First-principles data

At the binary-encounter-Bethe (BEB) theory on G0W0 levels//ωB97X-D3(BJ) level, gaseous Ti(NH2)(NMe2) (name: amido(dimethylamido)titanium) (remark: not checked against measurements; a structure keeps a stray imaginary mode) shows a maximum total electron ionization cross section σ_max of 16.8 Å² and an incident electron energy at maximum ionization cross section of 72 eV. According to binary-encounter-Bethe (BEB) theory on Hartree-Fock orbitals with an ωB97M-V threshold, gaseous SiMe3(CF3) (name: trimethyl(trifluoromethyl)silane) (remark: this method missed its lab check) has a maximum total electron ionization cross section σ_max of 15.1 Å². At the binary-encounter-Bethe (BEB) theory on G0W0 levels//ωB97X-D3(BJ) level, gaseous SnCl2I2 (name: dichlorodiiodotin) (remark: this method missed its lab check) shows a maximum total electron ionization cross section σ_max of 20.8 Å². According to binary-encounter-Bethe (BEB) theory on G0W0 levels//ωB97X-D3(BJ), gaseous InMe(OMe)2 (name: dimethoxo(methyl)indium) (remark: this method missed its lab check) has a maximum total electron ionization cross section σ_max of 17.6 Å².